Sn substituting for In near the a-Al2O3/a-In3GaZn2O8 interface, 0.0 Å into the amorphous Al2O3 from interface 1, at a site bonded to 5 O by HISS (remark: one site in one model; shallow levels aren't counted) → equilibrium charge state over the entire bandgap of amorphous In3GaZn2O8 1 e